DFT results

r2SCAN+rVV10 gives a surface Al atom (bonded to 3 N, and to N of the adsorbate; 1.6 Å below the adsorbate-free surface's top heavy atom) beside intact adsorbed SiMe3(NMe2) on AlN(0001) with 0.75 F per top-layer Al atom (surface coverage 1.00 nm⁻²) (remark: the slab has an unscreened polarization field; a bond of the surface opens) a shortest bond length Al-N of 1.90 Å, a longest bond length Al-N of 1.92 Å and a bond length Al-N (to the adsorbate) of 2.08 Å.